Computed values

Q: What does PBEsol give for the monoclinic cobalt monogermanide(100) surface (space group C2/m, No. 12) (film thickness 11.4 Å)?
A: The average nearest-neighbor distance ⟨dNN⟩ is 2.347 Å, the slab thickness d between the centres of the outermost atoms is 10.07 Å and the shortest nearest-neighbor distance is 2.283 Å.

Task: estimate the PBEsol result for the FeMgF4(100) surface (space group Cmmm, No. 65) (film thickness 6.7 Å).
Answer: average nearest-neighbor distance ⟨dNN⟩ 1.962 Å, slab thickness d between the centres of the outermost atoms 6.259 Å and shortest nearest-neighbor distance 1.876 Å

Task: estimate the rVV10 result for a sheet of SnGeSe2 (space group Pmc21, No. 26) (5-layer stack).
Answer: average nearest-neighbor distance ⟨dNN⟩ 2.681 Å, thickness d from the bottommost to the topmost atom 25.90 Å and average interlayer spacing 5.765 Å

Task: estimate the PBEsol result for the V2Ti2HfN5(001) surface (space group Immm, No. 71) (film thickness 7.5 Å).
Answer: average nearest-neighbor distance ⟨dNN⟩ 1.992 Å, slab thickness d between the centres of the outermost atoms 6.046 Å and shortest nearest-neighbor distance 1.960 Å

Task: estimate the PBEsol result for the (11-20) surface of InGaMgO4 (space group R3m) (5.0 Å film).
Answer: average nearest-neighbor distance ⟨dNN⟩ 1.944 Å, slab thickness d between the centres of the outermost atoms 3.518 Å and shortest nearest-neighbor distance 1.861 Å

Task: estimate the PBE result for the rocksalt hafnium nitride(001) surface (film thickness 13.6 Å).
Answer: average nearest-neighbor distance ⟨dNN⟩ 2.218 Å, slab thickness d between the centres of the outermost atoms 11.52 Å and shortest nearest-neighbor distance 2.121 Å

Task: estimate the PBE result for the ZnCdMgO3(11-20) surface (space group P3m1, No. 156) (film thickness 9.4 Å).
Answer: average nearest-neighbor distance ⟨dNN⟩ 2.034 Å, slab thickness d between the centres of the outermost atoms 8.291 Å and shortest nearest-neighbor distance 1.875 Å

Task: estimate the PBEsol result for the SnAuAg(100) surface (space group I4mm, No. 107) (film thickness 3.7 Å).
Answer: average nearest-neighbor distance ⟨dNN⟩ 2.756 Å, slab thickness d between the centres of the outermost atoms 1.872 Å and shortest nearest-neighbor distance 2.749 Å

Task: estimate the PBE result for the Au4N3F3(100) surface (space group C2, No. 5) (film thickness 9.0 Å).
Answer: average nearest-neighbor distance ⟨dNN⟩ 1.984 Å, slab thickness d between the centres of the outermost atoms 9.036 Å and shortest nearest-neighbor distance 1.855 Å

Task: estimate the PBEsol result for the (100) surface of SrPbHf2O6 (space group I-42m) (8.6 Å film).
Answer: average nearest-neighbor distance ⟨dNN⟩ 2.108 Å, slab thickness d between the centres of the outermost atoms 7.671 Å and shortest nearest-neighbor distance 1.929 Å

Q: What does rev-vdW-DF2 give for a sheet of 2H-vanadium ditelluride (2-layer stack)?
A: The average nearest-neighbor distance ⟨dNN⟩ is 2.704 Å, the thickness d from the bottommost to the topmost atom is 10.34 Å and the average interlayer spacing is 6.835 Å.

Task: estimate the PBE result for the wurtzite cadmium selenide(10-10) surface (film thickness 11.4 Å).
Answer: average nearest-neighbor distance ⟨dNN⟩ 2.623 Å, slab thickness d between the centres of the outermost atoms 9.331 Å and shortest nearest-neighbor distance 2.552 Å